The H–P complex (H_i–P_Te) in zinc-blende CdTe in F-43m, #216 (charge state 0, C_3v symmetry) was studied in r²SCAN (remark: the structure may be metastable in r2SCAN), where its bond length H-P (at the defect, 64-site cell, one k-point) equals 1.426 Å and its net spin moment equals 0 μB.

Within r²SCAN, the H–Sn complex (H_i–Sn_In) in ZB InP (charge state 0, C_3v symmetry) is found to have a bond length H-P (at the defect, 64-site cell, one k-point) of 1.440 Å and a net spin moment of 0 μB.